DFT results

We ran hybrid DFT (HSE06) on a 2D sheet of MoS2 and found that its electron affinity is 4.00 eV.